First-principles data

Within r2SCAN+rVV10, a surface O atom (bonded to Si, and to Si of the adsorbate; 0.3 Å below the adsorbate-free surface's top heavy atom; one of 2 alike) beside the adsorbed product of the step O-H* + O-SiMe2(NMe2)* → (O)2SiMe2* + HNMe2 (earlier: SiMe2(NMe2)2 binds at O-H and loses NMe2 as HNMe2) on amorphous SiO2 surface at a coverage of 4.1 OH per nm² (θ = 0.69 nm⁻²) (remark: one small patch, and a learned potential made the glass; the surface is metastable, as it has a lower form; the product may have lower forms) is found to have an O-Si bond distance of 1.62 Å and a bond length between surface O and adsorbate Si of 1.65 Å.